First-principles data

At the DFT-r2SCAN level, neutral antisite zinc on the silicon sublattice in AlZn2CaSi (space group I-4m2, #119) (calculated in a cell of 25 atoms) shows a DOS within ~0.4 eV of EF of 0.241 states/eV per atom.

At the DFT-HSE06 level, substitutional germanium on the tantalum site in TaSi2 (space group P3112, #151) (substitution level 1/9) (remark: doubtful: the average over energy may be far from the value at the Fermi level itself, and can even change the other way) shows a DOS within ~0.4 eV of EF of 0.236 states/eV per atom.